PBEsol gives a two-dimensional crystal of BCInO a mean distance to the nearest neighbour of 1.876 Å, a height between the outermost atoms of 3.381 Å, a lattice constant a of 2.979 Å and a mean distance from the In site to its 4 nearest neighbours of 2.082 Å. r2SCAN+D3(BJ) gives CdO2Sn (P4mm) (with the lattice vectors of SnZnO2) a mean distance to the nearest neighbour of 2.171 Å and a mean distance from the Cd site to its 4 nearest neighbours of 2.233 Å. PBEsol predicts that Ba3Sr3Mn2N6 (P-6) (+4.5% biaxial strain in the (0001) plane, other dimensions held) has a mean distance to the nearest neighbour of 2.138 Å, a shortest distance from Mn to its first shell of neighbours of 1.701 Å and a longest distance from Mn to its first shell of neighbours of 1.726 Å. PBEsol gives Ba2TiPbO6 (Amm2) (+2.25% shear strain between [001] and [010]) a mean distance to the nearest neighbour of 2.125 Å, a shortest distance from Pb to its first shell of neighbours of 2.083 Å and a longest distance from Pb to its first shell of neighbours of 2.183 Å. PBE predicts that NbO4V (P-421m) (with the lattice vectors of TaNbO4) has a mean distance to the nearest neighbour of 1.999 Å and a mean distance from the V site to its 6 nearest neighbours of 2.058 Å. PBE gives Co9S8 (Fm-3m) (+2.25% biaxial strain in the (001) plane, other dimensions held) a mean distance to the nearest neighbour of 2.170 Å, a shortest distance from S to its first shell of neighbours of 2.130 Å and a longest distance from S to its first shell of neighbours of 2.427 Å. LDA predicts that Ti4HfCN4 (R3m) (-2.25% biaxial strain in the (0001) plane, other dimensions held) has a mean distance to the nearest neighbour of 2.088 Å, a shortest distance from C to its first shell of neighbours of 2.081 Å and a longest distance from C to its first shell of neighbours of 2.083 Å. PBEsol predicts that ThSi (P63/mmc) (+3% uniaxial strain along [0001], other dimensions held) has a mean distance to the nearest neighbour of 2.903 Å, a shortest distance from Th to its first shell of neighbours of 2.903 Å and a longest distance from Th to its first shell of neighbours of 3.062 Å. r2SCAN gives O8Si3Ti (C2/m) (with the lattice vectors of GeSi3O8) a mean distance to the nearest neighbour of 1.770 Å and a mean distance from the Ti site to its 6 nearest neighbours of 1.908 Å. PBEsol predicts that HfRuSi (F-43m) (with the lattice vectors of HfCoSi) has a mean distance to the nearest neighbour of 2.476 Å and a mean distance from the Ru site to its 8 nearest neighbours of 2.476 Å. PBEsol predicts that a two-dimensional crystal of Hf2S6Ti (biaxially strained in plane by -1.5%) has a mean distance to the nearest neighbour of 2.456 Å, a height between the outermost atoms of 3.002 Å, a shortest distance from Ti to its first shell of neighbours of 2.412 Å and a longest distance from Ti to its first shell of neighbours of 2.429 Å. r2SCAN+D3(BJ) gives ruthenium tetroxide (RuO4) (C2/c) ((100) in-plane biaxial strain of +1.5%, no out-of-plane cell relaxation) a mean distance to the nearest neighbour of 1.689 Å, a shortest distance from Ru to its first shell of neighbours of 1.688 Å and a longest distance from Ru to its first shell of neighbours of 1.689 Å. PBE gives a sheet of GeTe2 a mean distance to the nearest neighbour of 2.629 Å, a height between the outermost atoms of 3.353 Å, a lattice constant a of 4.051 Å and a mean distance from the Te site to its 2 nearest neighbours of 2.629 Å. LDA gives FeLa2O6Ti (P4/mmm) (with the lattice vectors of La2TiScO6) a mean distance to the nearest neighbour of 2.108 Å and a mean distance from the Fe site to its 6 nearest neighbours of 1.971 Å. PBE gives Sn2GeSi3N8 (Pm) (+1.5% shear strain between [010] and [100]) a mean distance to the nearest neighbour of 1.799 Å, a shortest distance from N to its first shell of neighbours of 1.731 Å and a longest distance from N to its first shell of neighbours of 2.058 Å. r2SCAN gives HfO9Pb3Zr2 (Cmmm) (with the lattice vectors of Pb3HfTi2O9) a mean distance to the nearest neighbour of 2.138 Å and a mean distance from the Zr site to its 6 nearest neighbours of 2.011 Å. rVV10 gives C9Si3Sn4 (P3m1) ((0001) in-plane biaxial strain of +2.4%, no out-of-plane cell relaxation) a mean distance to the nearest neighbour of 1.892 Å, a shortest distance from Si to its first shell of neighbours of 1.873 Å and a longest distance from Si to its first shell of neighbours of 1.945 Å. PBEsol gives Sc3InN4 (R-3m) (-4.5% uniaxial strain along [0001], other dimensions held) a mean distance to the nearest neighbour of 2.213 Å, a shortest distance from N to its first shell of neighbours of 2.194 Å and a longest distance from N to its first shell of neighbours of 2.268 Å. PBE predicts that Sc4InAl3N8 (C2/m) (+1% uniaxial strain along [100], other dimensions held) has a mean distance to the nearest neighbour of 2.134 Å, a shortest distance from Al to its first shell of neighbours of 2.059 Å and a longest distance from Al to its first shell of neighbours of 2.362 Å. PBEsol gives BaP2Pd2 (P4/mmm) (with the lattice vectors of BaPd2As2) a mean distance to the nearest neighbour of 2.616 Å and a mean distance from the P site to its 6 nearest neighbours of 2.575 Å. PBE+D3(BJ) gives titanium disulfide (TiS2) (P-3m1) ((0001) in-plane biaxial strain of +3%, no out-of-plane cell relaxation) a mean distance to the nearest neighbour of 2.433 Å, a shortest distance from Ti to its first shell of neighbours of 2.433 Å and a longest distance from Ti to its first shell of neighbours of 2.433 Å. LDA gives Al2NaZn2 (I4/mmm) ([001]–[110] shear strain: +1.2%) a mean distance to the nearest neighbour of 2.662 Å, a shortest distance from Na to its first shell of neighbours of 3.037 Å and a longest distance from Na to its first shell of neighbours of 3.064 Å. PBE predicts that a two-dimensional crystal of aluminum phosphide (AlP) has a mean distance to the nearest neighbour of 2.274 Å, a height between the outermost atoms of 0.000 Å, a lattice constant a of 3.938 Å and a mean distance from the P site to its 3 nearest neighbours of 2.274 Å. PBEsol gives a two-dimensional crystal of HfSe4V (with the lattice vectors of HfVS4) a mean distance to the nearest neighbour of 2.515 Å, a height between the outermost atoms of 3.327 Å and a mean distance from the Se site to its 3 nearest neighbours of 2.549 Å. PBEsol predicts that MnPd (Pm-3m) (with the lattice vectors of HgMn) has a mean distance to the nearest neighbour of 2.802 Å and a mean distance from the Pd site to its 8 nearest neighbours of 2.802 Å. PBEsol gives Ni8GeSi7 (Pm) (+2% biaxial strain in the (100) plane, other dimensions held) a mean distance to the nearest neighbour of 2.296 Å, a shortest distance from Ge to its first shell of neighbours of 2.349 Å and a longest distance from Ge to its first shell of neighbours of 2.776 Å. PBEsol predicts that Pb2AsTaO6 (Amm2) (on the lattice of Pb2SbTaO6) has a mean distance to the nearest neighbour of 1.946 Å and a mean distance from the As site to its 6 nearest neighbours of 2.197 Å. r2SCAN gives KAlF4 (I-4m2) (on the lattice of KGaF4) a mean distance to the nearest neighbour of 1.877 Å and a mean distance from the Al site to its 4 nearest neighbours of 1.698 Å. r2SCAN gives O6TiY3 (P-62m) ((0001) in-plane biaxial strain of +2%, no out-of-plane cell relaxation) a mean distance to the nearest neighbour of 2.081 Å, a shortest distance from Ti to its first shell of neighbours of 1.905 Å and a longest distance from Ti to its first shell of neighbours of 2.118 Å. PBE+D3(BJ) gives BiS3Sb (Cm) (with the lattice vectors of BiSbSe3) a mean distance to the nearest neighbour of 2.567 Å and a mean distance from the S site to its first shell of neighbours of 2.733 Å. PBEsol predicts that In2MnSr (P4/nmm) (with the lattice vectors of SrMnBi2) has a mean distance to the nearest neighbour of 3.010 Å and a mean distance from the In site to its first shell of neighbours of 3.203 Å. PBEsol gives Mg7PbSe6Te2 (Amm2) (uniaxial [001] strain of +2.4%, laterally clamped) a mean distance to the nearest neighbour of 2.637 Å, a shortest distance from Se to its first shell of neighbours of 2.567 Å and a longest distance from Se to its first shell of neighbours of 2.628 Å.